{"formula": "monoclinic Mg2SiGeO6", "sg": "Cm, monoclinic", "xc": "PBE0@PBE", "calculated VBM–CBM gap [eV]": 6.11}
{"formula": "orthorhombic BaH2(100) slab", "case": "13.3 Å thick film", "xc": "r2SCAN", "IP [eV]": 4.96}
{"formula": "L10 FeNi", "sg": "P4/mmm, tetragonal", "xc": "WC", "remark": "doubtful: it includes the strain energy of another functional's geometry", "enthalpy of mixing ΔH_mix with respect to pure Fm-3m nickel and Fm-3m iron [meV per atom]": -82.66}
{"formula": "triclinic Mg3ZnSi4N8", "sg": "P1, triclinic", "xc": "r2SCAN", "remark": "doubtful: it includes the strain energy of another functional's geometry", "formation enthalpy [eV per atom]": -1.27}
{"formula": "monoclinic Hf3S5Se", "sg": "Cm, monoclinic", "xc": "vdW-DF-cx", "remark": "doubtful", "electron effective mass [m_e]": 0.52}
{"formula": "CaH2O2", "case": "V_O^{0} defect in a sheet, 35-site supercell, all Δμ = 0 relative to the elemental phases", "xc": "PBE", "defect formation energy [eV]": 4.05}
{"formula": "monoclinic VSn2S3Se3", "sg": "Cm, monoclinic", "case": "2D sheet, 1 ML", "xc": "r2SCAN+rVV10", "remark": "doubtful", "IP [eV]": 5.91}
{"formula": "cubic SnSTe(001) slab", "sg": "F-43m, cubic", "case": "5.6 Å thick film", "xc": "PBE", "D(E) averaged from about 0.2 eV below to about 0.2 eV above E_F [states/eV per atom]": 0.381}
{"formula": "trigonal Pb3C2Ge(11-20) slab", "sg": "P3m1, trigonal", "case": "7.8 Å thick film", "xc": "r2SCAN", "average nearest-neighbor distance [Å]": 2.305, "vertical distance between the film's topmost and bottommost nuclei [Å]": 6.436, "shortest interatomic contact [Å]": 2.217}
{"formula": "InAlGa2O6", "sg": "Cm", "case": "neutral Ga vacancy (site 2 of 2), 30-atom cell", "xc": "LDA", "cell spin magnetic moment [μ_B]": 3, "maximum site-projected spin moment [μ_B]": 0.617}
{"formula": "monoclinic HfTiN2Cl2", "sg": "P21/m, monoclinic", "case": "2D sheet, 2-layer", "xc": "PBE+D3(BJ)", "average nearest-neighbor distance [Å]": 2.191, "thickness d from the bottommost to the topmost atom [Å]": 13.65, "mean spacing of neighbouring layers [Å]": 7.928}
{"formula": "trigonal Hf4ZrTi3S16", "sg": "P-3m1, trigonal", "case": "V_Hf^{0} defect (site 2 of 2), 24-site supercell", "xc": "PBE+D3(BJ)", "average displacement of first-nearest-neighbor atoms away from the defect site [Å]": -0.015, "maximum change in position of a host atom [Å]": 0.035}